amorphous Cu50Ta50 with one Cu atom replaced by Pd, site average by DFT-r2SCAN (remark: this method missed its lab check; a learned potential made the glass; only 2 sites gave a value; sites were chosen for an easy hop of the host's atom) -> Ea(vacancy hop) − Ea(Cu self-hop), from barrier difference minus vacancy binding -0.12 eV